Simulation summary

Within HSE06, Na3As [P63/mmc] is found to have a calculated minimum direct band gap of 0.675 eV. ordered Mg0.5Zn0.5In2O4 [F-43m] was studied in BLYP (remark: doubtful), where its hole effective mass (harmonic mean over directions) equals 1.814 m_0.